optB88-vdW//r²SCAN+rVV10 predicts that dimethylbis(methylcyclopentadienyl)hafnium adsorbed on a full inhibitor layer of aniline (bound by aniline → C6H6N* + ½ H2; 1.9 per nm²), less one molecule per cell, on Ru (0001), bare (1.57 nm² periodic slab model) (remark: not checked against measurements) has a molecular E_ads, negative for exothermic adsorption of -1.44 eV. optB88-vdW//r²SCAN+rVV10 predicts that bis(1-dimethylamino-2-propoxo)nickel adsorbed on methylated amorphous SiO2 with 2.8 × 10¹⁴ Si-CH3/cm² and 1.4 × 10¹⁴ OH/cm² (SiOCH model) (1.45 nm² periodic slab model) (remark: not checked against measurements; one patch of a glass that a learned potential made; the slab may have a lower form) has a molecular E_ads, negative for exothermic adsorption of -1.56 eV. rev-vdW-DF2//r²SCAN+rVV10 predicts that Mo(CO)6 adsorbed on a full inhibitor layer of butanethiol (bound by BuSH → C4H9S* + ½ H2; 5.6 per nm²), less one molecule per cell, on TiN (100), bare (1.78 nm² periodic slab model) (remark: not checked against measurements; the reference layer relaxed to a lower form) has a molecular E_ads, negative for exothermic adsorption of -0.31 eV. r²SCAN+rVV10 gives HfCl4 adsorbed on a full inhibitor layer of (dimethylamino)trimethylsilane (bound by SiMe3(NMe2) → SiC3H9* + C2H6N*; 1.2 per nm²), less one molecule per cell, on 0.50 ML O/W(110) in the (2×1) phase (3-fold hollow sites) (1.70 nm² periodic slab model) (remark: not checked against measurements) a molecular E_ads, negative for exothermic adsorption of -2.26 eV. optB88-vdW//r²SCAN+rVV10 gives MoCl5 adsorbed on a full inhibitor layer of octylphosphonic acid (bound by OctPO3H2 → OctPO3H2*; 4.5 per nm²) on amorphous Al2O3 surface with an OH density of 7.2 nm⁻² (1.11 nm² periodic slab model) (remark: not checked against measurements; one patch of a glass that a learned potential made; the reference layer relaxed to a lower form; the slab has a lower form) a molecular E_ads, negative for exothermic adsorption of -0.73 eV. optB88-vdW//r²SCAN+rVV10 gives HfCl4 adsorbed on a full inhibitor layer of butylsilane (bound by SiH3(nBu) → SiC4H11* + ½ H2; 6.1 per nm²) on bare Cu(111) (1.48 nm² cell) (remark: not checked against measurements) a molecular E_ads, negative for exothermic adsorption of -0.45 eV. HSE06-D3(BJ)//r²SCAN+rVV10 predicts that H2O adsorbed on a full inhibitor layer of butylphosphonic acid (bound by BuPO3H2 + OH* → PC4H10O3* + H2O; 3.4 per nm²) on amorphous MoO3 with 4.1 OH/nm² (model of the native oxide on Mo) (1.46 nm² periodic slab model) (remark: r2SCAN+rVV10 missed its lab check on layers' densities and losses; one patch of a glass that a learned potential made) has a molecular E_ads, negative for exothermic adsorption of -0.42 eV. optB88-vdW//r²SCAN+rVV10 predicts that bis(tert-butylimido)bis(dimethylamido)molybdenum adsorbed on Si(100)-(2×1):H with one H per dimer atom (2.36 nm² periodic slab model) (remark: not checked against measurements) has a molecular E_ads, negative for exothermic adsorption of -0.89 eV.